[r²SCAN+rVV10] half-Heusler HfIrBi [No. 216], (111) surface: surface energy = 1.85 J/m2
[r2SCAN] Ca5MgZn8O2N8 [No. 186], (10-12) surface (remark: may be polar): surface energy = 1.63 J/m2
[r²SCAN+rVV10] potassium niobium selenide KNbSe2 [No. 8]: density = 5.10 g/cm³, energy above competing phases = 33 meV/atom, cohesive energy = 4.45 eV/atom
[linear response in PBEsol] Nb4C3O2 [No. 166]: electron-phonon coupling λ = 0.96
[r²SCAN+rVV10] Cd3SiAs3 [No. 13], (111) surface: surface energy = 0.61 J/m2
[Meep, on r²SCAN with the gap of VASP's r²SCAN] Hg2ZnTe3 [I-4m2], gap: own, wavelength: 248, period: 100, width: 30, height: 150: wire-grid extinction ratio at 248 nm = 31.1 dB, wire-grid transmittance at 248 nm = 44 %
[r²SCAN+D4] GeSiTe3 [No. 162]: shear modulus = 13 GPa, Young's modulus = 33 GPa
[r2SCAN] intermetallic Hf2IrCuSn2 [No. 122], temperature: 300: lattice thermal conductivity along c at 300 K by the Boltzmann equation in r2SCAN = 8.76 W/(m K)
[r²SCAN+rVV10] Mg3GeTe [R3m]: bulk modulus = 43 GPa
[DD-RSH-CAM with spin-orbit coupling] BeSeO4 [No. 152]: theoretical excess of the least direct gap over the band gap by DD-RSH-CAM = 0.14 eV
[r2SCAN] SnSe [P213], (310) surface: surface energy = 0.21 J/m2
[r²SCAN+rVV10 with independent particles and HSE06's gap, where absorption reaches 1 per μm] LiGaSi2SeS [P-3m1] (remark: 0.94 eV above the gap): photon energy at which absorption reaches 1 per μm = 2.48 eV
[r2SCAN] TaSe2 [C2/m]: width of the hyperbolic range of photon energy = 0.06 eV, chroma C* = 19, lightness L* = 71, redness a* = -5, yellowness b* = 18, least plasma energy over polarisations = 1.44 eV
[r2SCAN] rhodium arsenide Rh2As [No. 225], (210) surface: surface energy = 1.77 J/m2
[r²SCAN+rVV10] In2AsTe [No. 166]: shear modulus = 35 GPa, Young's modulus = 90 GPa
[r2SCAN] Mg3Al3N5 [R3m]: magnetic moment = 0.00 μB/atom
[r²SCAN+U] strontium tungsten oxide Sr3WO6 [No. 14], temperature: 300: lattice thermal conductivity along c at 300 K by the Boltzmann equation in r2SCAN+U = 1.44 W/(m K)
[the Boltzmann equation for a metal (r²SCAN, scaled by Ziman's formula, with PBEsol's spin-orbit correction)] intermetallic AcCd2Al2 [No. 139], spin-orbit: if heavy: phonon-limited resistivity at 77 K by Ziman's formula in r2SCAN, with any correction for spin-orbit coupling = 2.32 μΩ cm
[r2SCAN] MoO2F [No. 74]: volume = 14.3 Å³/atom
[r2SCAN] calcium yttrium phosphide CaYP2 [No. 166]: formation energy = -1.39 eV/atom
[HSE06] Ba3NiO4 [I4/mmm]: theoretical band gap = 3.50 eV
[r²SCAN+U+rVV10] nickel platinum oxide Ni6PtO8 [No. 225]: volume = 9.8 Å³/atom
[r2SCAN] titanium tin fluoride TiSnF6 [No. 1]: electronic permittivity = 2.96, lowest optical vibration at Γ = 36 cm⁻¹, highest vibration at Γ, with the longitudinal shift = 725 cm⁻¹, mean frequency of the polar vibrations = 69 cm⁻¹
[the bands' velocities (r²SCAN, with PBEsol's spin-orbit correction)] InTe [P63/mmc], spin-orbit: if heavy: plasma energy in r2SCAN, with any correction for spin-orbit coupling = 4.63 eV